DFT results

Within CCSD(T)//ωB97X-D3(BJ), the gas-phase dissociative ionization e⁻ + IrOF2 → IrF2 + O⁺ + 2 e⁻ (remark: not checked against measurements; a large triples correction; includes a large, rough spin-orbit shift) is found to have a minimum energy thermochemically required for the reaction at 0 K of 17.73 eV. Within harmonic transition-state theory on RPBE//rev-vdW-DF2, the conversion of adsorbed Ir(CH₂CHCH₂)(CO)₃ and adsorbed oxygen into adsorbed Ir(CO)₃ and adsorbed CH₂CH(CH₂)O on Ir(211) (remark: the barrier may be far too high, as the path may not begin at the reactant's lowest pose; only an estimate, as no saddle converged; further bonds break past the saddle) is found to have a log₁₀(k_1/s⁻¹), forward step, per site with θ = 1 for each adsorbed reactant, T = 200 °C of -5.6, a log₁₀(k_1/s⁻¹), forward step, per site with θ = 1 for each adsorbed reactant, T = 300 °C of -2.2, a log₁₀(k_1/s⁻¹), forward step, per site with θ = 1 for each adsorbed reactant, T = 400 °C of 0.2 and a 300 °C reverse rate constant per site at unit coverages, log10(k/s⁻¹) of -12.6. The reaction Hf(NMe2)4 → C8H23HfN4* + H* (by C-H scission, on the surface's metal atoms; Hf(NMe2)4 = tetrakis(dimethylamido)hafnium) at a full inhibitor layer of butanethiol (bound by BuSH → C4H9S* + ½ H2; 5.6 per nm²) on bare (100) face of TiN (1.78 nm² cell, gas at 10 Pa) was studied in transition-state theory on rev-vdW-DF2//r2SCAN+rVV10 (remark: not checked against measurements; from a constrained structure, not a true saddle; its electronic state is in doubt; the inhibitors move aside, over an unknown barrier; the reference layer relaxed to a lower form; with estimated vibrations), where its Arrhenius activation energy for reaction from the adsorbed state (250 °C) equals 5.61 eV and its decadic logarithm of the rate coefficient in s⁻¹ for reaction out of the adsorbed state at 250 °C equals -46.3. the gas-phase dissociation CuCp(SMe2) → Cu(SMe2) + Cp was studied in PBE0-D3(BJ)//ωB97X-D3(BJ) (remark: not checked against measurements), where its bond dissociation energy at 0 K equals 3.28 eV. Within transition-state theory on HSE06-D3(BJ)//r2SCAN+rVV10, the reaction N-H* + Ge2H6 → N-GeH3* + GeH4 on amorphous Si₂N₂O (1.7 NH₂/nm², 3.4 OH/nm², 3.4 NH/nm²) (1.18 nm² cell, gas at 10 Pa) (remark: r2SCAN+rVV10 missed its lab check on sticking probabilities; a higher saddle may lie on the way; an approximate top, which may be no true saddle; its edge-sharing tetrahedra may be unusually reactive; one patch of a glass that a learned potential made; the slab has a lower form; with estimated vibrations) is found to have an Arrhenius activation energy for reaction from the adsorbed state (250 °C) of 1.75 eV, a decadic logarithm of the rate coefficient in s⁻¹ for reaction out of the adsorbed state at 250 °C of -5.0, a log k_b (base 10, backward reaction, s⁻¹) at 250 °C of -0.4 and a base-10 logarithm of the reactive sticking coefficient, 250 °C of -16.2. Be and Si co-doped wurtzite GaN (12.5% and 12.5% of cation sites, respectively) (stress-free, one quasi-random Ga36Be6Si6N48 cell, single domain) was studied in r2SCAN (remark: the same calculation in r2SCAN+rVV10 missed its lab check), where its d33 piezoelectric coefficient equals 1.6 pm/V, its d31 piezoelectric coefficient equals -1.0 pm/V, its d15 piezoelectric coefficient equals -2.1 pm/V and its d33,f with in-plane substrate clamping, along c equals 1.12 pm/V. Within r2SCAN, a Ga atom (bonded to 4 O; 3.60 Å from the defect) at interstitial H (charge -1; as a hydroxyl; nearest metals Ga at 2.4 Å, In at 2.7 Å, Ga at 2.7 Å, In at 2.9 Å and Ga at 3.2 Å) in amorphous InGaZnO4 (cooled at 3 K/ps) (remark: such values missed their lab check; a learned potential made the glass; it may ionize in a larger cell; metals trap two of the electrons, and in HSE06 such forms are almost never as stable as charge +1) is found to have a quadrupole interaction constant C_Q of the ⁷¹Ga nucleus of 17.3 MHz and a η (EFG) of 0.62. The (V_C + P_Si) complex in 4H-carborundum (4H polytype, charge 0, spin 1/2, on the quasi-cubic site of C and the quasi-cubic site of Si, about Cs symmetry, nucleus: Si with 3 C at 1.89 to 1.98 Å, 3.01 Å from the atom with the most spin, mean of 2 alike) was studied in r2SCAN on HSE06 geometries (remark: the isotropic part lacks core polarization), where its isotropic HFCC of ²⁹Si equals -47.8 MHz and its b(²⁹Si) (A∥ = a + 2b) equals -8.55 MHz. Within r2SCAN+rVV10, the etch step (*Si)3SiF + H2O2(g) → (*Si)2SiF(OH) + *Si(OH) (H2O2 breaking the Si-Si back bond) on Si(111) with one H on each top Si atom (1.15 nm² cell) is found to have a ZPE correction to the reaction energy (separated reactants → product) of 0.08 eV. Within r2SCAN, the I3 (T2) fault on the (0001) plane of beryllium [P6₃/mmc] (remark: not checked against measurements) is found to have a planar fault energy of 478 mJ/m² and an unrelaxed fault energy of 487 mJ/m². Al substituting for Hf in a TiN(001)/monoclinic HfO₂(010)/TiN(001) stack carrying 3.7 extra O atoms per nm² (3.3 Å from the electrode's outer plane at interface 1, in the monoclinic HfO2, at a site bonded to 6 O, 9.4×10¹³ per cm²) was studied in HSE06 (remark: one site in one model), where its electron transfer to the electrode from the defect (QTAIM/Bader), number of electrons equals -0.40 and its Q_Bader(Al) equals 2.58 e. flake-C10 adsorbed on Ru(0001) (flake-C10: two fused rings of six bare carbon atoms) was studied in r2SCAN+rVV10//rev-vdW-DF2 (remark: the same calculation in rev-vdW-DF2 missed its lab check), where its formation energy referenced to gas-phase CH₄ and H₂ equals 17.96 eV. Within transition-state theory on HSE06-D3(BJ)//r2SCAN+rVV10, the reaction MoOCl4 → MoOCl3* + Cl* on amorphous HfO₂ with no terminating surface groups (1.19 nm² cell, gas at 10 Pa) (remark: r2SCAN+rVV10 missed its lab check on sticking probabilities; an upper limit; no saddle was found; one patch of a glass that a learned potential made; other bonds change too; the adsorbed molecule has a nearly broken bond) is found to have a log10 of net reaction events per site per second at 150 °C, disregarding competing reactions of 4.2, a log10 of net reaction events per site per second at 250 °C, disregarding competing reactions of 4.2, a log10 of net reaction events per site per second at 350 °C, disregarding competing reactions of 4.1 and a log10 of net reaction events per site per second at 450 °C, disregarding competing reactions of 4.1. Within HISS, vacant O site in amorphous In–Ga oxide (In:Ga = 3:1) (180-atom sample no. 5) (remark: a learned potential made the glass; not checked against measurements; corrected for the glass's own relaxation) is found to have a migration energy for long-range transport measured from the global-minimum site, charge state +2 of 1.97 eV. Within r2SCAN-D4//ωB97X-D3(BJ), gaseous PMe2(SMe) (name: (methanethiolato)dimethylphosphine) (remark: not checked against measurements; the ion is at best metastable) is found to have an EA_adiab of -0.34 eV and a negative-ion vertical detachment energy of 1.05 eV. Within rev-vdW-DF2//r2SCAN+rVV10, MoCl₅ on clean Cu₂O(111) (coverage 0.81 per nm², reacted: split into MoOCl3 (with O from the surface, on Cu and O) and 2 × Cl (on Cu), 2 Mo-Cl bonds opened) (remark: not checked against measurements; the surface is metastable, as it has a lower form; other products may be lower) is found to have a reactive adsorption energy from the gas (negative if exothermic) of -4.49 eV. a single Rh adatom on Ta(110) was studied in transition-state theory on RPBE with r2SCAN+rVV10's prefactor (remark: the same calculation in r2SCAN+rVV10 missed its lab check on barriers), where its single-path hopping rate in the most favorable direction at 25 °C equals 150 s⁻¹, its single-path hopping rate in the most favorable direction at 100 °C equals 15000 s⁻¹, its single-path hopping rate in the most favorable direction at 250 °C equals 3e+06 s⁻¹ and its single-path hopping rate in the most favorable direction at 400 °C equals 5.6e+07 s⁻¹. Within r2SCAN, a Ga atom (neighbours O at 1.78, 1.79 and 1.82 Å; H at 1.71 Å; nearest metal In at 3.14 Å; 1.71 Å from the defect) at an O vacancy holding one H (charge +1; as H on metal; the missing O was bonded to 3 In and 1 Ga; nearest metals In at 2.0 Å, Ga at 2.0 Å, In at 2.7 Å, In at 3.3 Å and Ga at 3.6 Å) in amorphous 2:1:1 indium-gallium-zinc oxide (remark: not checked against measurements; a learned potential made the glass; without the cell's charged background, about 0.2 eV higher per unit of positive charge; with the core hole its sign may differ) is found to have a Ga 1s binding energy shift in the initial-state approximation, relative to the Ga mean in the pristine film of 0.06 eV and an initial-state Ga 1s core-level binding energy shift relative to the same atom in the defect-free structure of 0.28 eV. Within rev-vdW-DF2, the band of the antisymmetric C-H stretch of CH3 bonded to N (the lower in wavenumber of 2 such; one mode per cell) at the reacting site after the step N-H* + Hf(NEtMe)4 → N-Hf(NEtMe)3* + HNEtMe on AlN(10-10) surface with each top-layer Al capped by one NH₂ and each top-layer N by one H (0.9 nm² cell) (remark: the product may have lower forms) is found to have an average length of the stretching bonds of 1.111 Å. The point defect Ga_Zn in zinc monoxide (charge +1, no free-carrier scattering, 1e20 defects/cm³) was studied in HSE06 (partly with r2SCAN force constants) + T-matrix and Boltzmann transport (remark: the same calculation in r2SCAN missed its lab check on dopants that give free carriers; the defect's scattering is probably a little low), where its ⟨τ_ph-def⁻¹⟩ at 1.5 THz equals 0.38 ns⁻¹, its ⟨τ_ph-def⁻¹⟩ at 2 THz equals 1.1 ns⁻¹, its ⟨τ_ph-def⁻¹⟩ at 3 THz equals 7.5 ns⁻¹ and its ⟨τ_ph-def⁻¹⟩ at 4 THz equals 14 ns⁻¹. Within HSE06 + Boltzmann transport with a constant mean free path, Zr5CuBi3 [P63/mcm] (r2SCAN structure) (remark: the same calculation in r2SCAN missed its lab check; so anisotropic that a polycrystal's value can lie far from the mean) is found to have a low-field ordinary Hall constant at 295 K for a field applied along the a direction (positive if hole-like) of 3.64 ×10⁻¹⁰ m³/C, a 295 K low-field ordinary Hall coefficient (B along c, electrons negative, holes positive) of -9.10 ×10⁻¹⁰ m³/C and an ordinary ⟨R_H⟩ (295 K, B → 0, orientation average) of -0.603 ×10⁻¹⁰ m³/C. Y,Gd-codoped polar orthorhombic (Pca2_1) ZrO₂ with Y on 6.25% and Gd on 6.25% of the cation sites and compensating vacancies on 3.12% of the O sites (stress-free, one quasi-random Zr28Y2Gd2O62 cell) was studied in LDA (remark: not checked against measurements; a more distorted form of the stress-free polar phase is lower), where its unit-cell parameter a equals 5.222 Å, its unit-cell edge b equals 5.060 Å and its unit-cell edge c equals 5.109 Å. Within HSE06-D3(BJ)//r2SCAN+rVV10, the etch reaction 1/2 Y2O3(s) + 3 Hhfac(g) → Y(hfac)3(g) + 1.5 H2O(g) of Y₂O₃ bulk [Ia-3] (remark: only r2SCAN+rVV10 has a lab check's verdict) is found to have an overall ΔE per removed atom of -0.56 eV. the Si vacancy on Rh-terminated Pnma Rh2Si(100) (ideal cut, lowest-energy termination) was studied in PBEsol (remark: not checked against measurements), where its effective formation energy at 300 °C relative to the stoichiometric bulk crystal equals 0.77 eV. An O atom (bonded to 4 In; 3.27 Å from the defect) at an O vacancy holding one H (charge +1; as H on metal; the missing O was bonded to 2 In and 1 Ga; nearest metals In at 2.0 Å, In at 2.2 Å, Ga at 2.9 Å, In at 3.3 Å and In at 3.9 Å) in amorphous 4:1:1 indium-gallium-zinc oxide was studied in r2SCAN (remark: such values missed their lab check; a learned potential made the glass; includes a lasting rearrangement of the glass), where its C_Q(¹⁷O) equals 2.63 MHz and its η (EFG) equals 0.58. Within r2SCAN, interstitial H near the SiO₂/Si(110) interface (3.4 Å into the Si from interface 2, bonded to 2 Si at charge +1, bonded to 1 Si at charge -1) (remark: one site in one model; shallow levels aren't counted; its depth differs with its charge) is found to have an energetically favored charge state with E_F at the VBM of silicon of 1 e and an equilibrium charge state at E_F = E_C in Si of -1 e. Within r2SCAN + Landauer transport, fcc Rh Σ5 (310)[001] symmetric tilt grain boundary with Co segregant (substituting for Rh, 1.09 solute atoms per nm²) (remark: this method missed its lab check on pure metals' clean boundaries; what a magnetic solute adds depends strongly on the functional; may not be converged) is found to have an impurity-induced excess boundary resistance (resistance × area) of 0.009 fΩ m², an ASR (area-specific resistance) of 0.534 fΩ m², a mean probability of electron backscattering at the interface of 55.8 % and a Landauer–Büttiker conductance per unit area of 1.045 ×10¹⁵ S/m². Within HISS, O interstitial in amorphous In-Zn-O (In:Zn = 5:1) (at a site where it rests at charge 0 as a peroxide ion, with O bonded to In at 2.11 Å, In at 2.27 Å, and O bonded to Zn at 2.15 Å, In at 2.23 Å, In at 2.23 Å, Fermi level at the conduction band minimum, against ½O2) (remark: a learned potential made the glass; not checked against measurements, and a related check on crystals missed; one site in one model) is found to have a charged-state formation energy (q = 0) of 0.21 eV and a charged-state formation energy (q = -2) of -1.17 eV. a Ti adatom on Pt(111) was studied in RPBE (remark: the same calculation in r2SCAN+rVV10 missed its lab check on metal adatoms), where its adsorption energy relative to the free atom (negative = bound) equals -6.320 eV. a two-atom system of uncharged Ne and V in free space (lowest electronic state found, relative to the separate atoms) was studied in scalar-relativistic Hartree-Fock (remark: not checked against measurements), where its V(r = 2.6 Å) equals 0.351 eV. Within ωB97M-V/SMD//B3LYP-D4, the oxidative attack of HO₂⁻ on the Si–Si bond of the SiH₂(OH)–SiH₂SiH₃ cluster model of Si in water (3 further explicit waters, etchant at 1 mol/L, multistep oxidation) (remark: this method missed its lab check) is found to have an E_elec(RC) rel. to isolated reactants of -72.5 kJ/mol, an electronic energy of TS1 (Si–O bond formation) relative to the isolated reactants of -46.7 kJ/mol, a ΔE_elec of the intermediate (adduct) vs. separated reactants of -69.4 kJ/mol, an electronic energy of the second transition state relative to the separated reactants (Si-O forms, Si-Si breaks, O-O breaks and H transfer) of -48.1 kJ/mol and a relative electronic energy of the product complex (separated reactants set to zero) of -599.3 kJ/mol. Within transition-state theory on r2SCAN+rVV10, triethylaluminium adsorbed on methylated amorphous SiO₂ with 2.8 Si-CH₃/nm² and 1.4 OH/nm² (model of SiOCH) (1.45 nm² cell) (remark: not checked against measurements; one patch of a glass that a learned potential made; the slab may have a lower form) is found to have an Arrhenius activation energy for molecular desorption (250 °C) of 1.00 eV, a log10(ν_des / s⁻¹) for desorption of the intact molecule at 250 °C of 19.2, a log10 of the rate constant for non-dissociative desorption in s⁻¹ at 150 °C of 7.3, a log10 of the rate constant for non-dissociative desorption in s⁻¹ at 250 °C of 9.6, a log10 of the rate constant for non-dissociative desorption in s⁻¹ at 350 °C of 11.1 and a log10 of the rate constant for non-dissociative desorption in s⁻¹ at 450 °C of 12.2.